The reaction O-AlMeCl* + H2O → O-AlCl(OH)* + CH4 (co-reactant's ligand exchange; following O-H* + AlMe2Cl → O-AlMeCl* + CH4; the grafted Al is bonded to one O and one OH of the surface) on OH-terminated amorphous InGaZnO4 (6.9 OH/nm²) (A = 1.16 nm² per surface cell) was studied in rev-vdW-DF2//r²SCAN+rVV10 (remark: r2SCAN+rVV10 missed its lab check on barriers; a higher saddle may lie on the way; one patch of a glass that a learned potential made; other bonds change too; the barrier may be largely the molecule's release from another site), where its ΔE‡ (from the adsorbed state) equals 1.15 eV, its transition-state energy relative to the separated reactants equals 0.36 eV, its reverse reaction barrier relative to the adsorbed product state equals 1.89 eV and its energetic span δE, max(Ej − Ei) with state j after state i, desorption included equals 1.25 eV. the reaction RuF2(OH)(g) + e⁻ → RuF2⁺(g) + OH⁻(g) + e⁻ was studied in B2GP-PLYP-D3(BJ)//ωB97X-D3(BJ) (remark: not checked against measurements), where its thermodynamic threshold (T = 0 K) equals 11.06 eV.